First-principles data

monoclinic AlAs6In5 (Cm) by DFT (PBE) -> volume 28.5 Å^3/atom
Pb2CO2 (I-4m2) by MACE-MPA-0+D3(BJ) (machine-learned potential) -> lowest optical-branch frequency at the BZ center (negative for an imaginary mode) 28.94 cm-1
Ga3AlN4 (P3m1), +3.6% shear strain between [0001] and [1-100] by CHGNet 0.3.0 (machine-learned potential) -> elastic strain energy 2.778 meV atom⁻¹, σ_shear 2.136 GPa
tetragonal HfO9Sr3Ti2 (P4/mmm), (100) plane strained biaxially by +1%, remaining dimensions unchanged by r2SCAN meta-GGA -> mean nearest-neighbour distance 2.140 Å, shortest Hf–X distance (X in the first shell) 1.997 Å, distance from hafnium to the furthest atom in its first coordination sphere 2.103 Å